Calculated properties

[DFT (PBEsol)] PrRh₃B₂ (P6/mmm) (remark: 4f moments left out): net moment = 0.0 μB per atom
[r2SCAN+rVV10] PtCdSn (F4̄3m): net moment = 0.0 μB per atom
[DFT (r2SCAN)] PtCdSi (Pnma): net moment = 0.0 μB per atom
[r2SCAN+rVV10] BaAu₂S₂ (I4₁/amd): net moment = 0.0 μB per atom
[DFT (r2SCAN)] LiMgRhSn (F-43m): net moment = 0.0 μB per atom
[r2SCAN+rVV10] SrGeN₂ (R3̄m): net moment = 0.0 μB per atom
[DFT (r2SCAN)] Na₅Sn (F4̄3m): net moment = 0.0 μB per atom
[DFT (r2SCAN)] cubic double perovskite Rb₂NaBiF₆: net moment = 0.0 μB per atom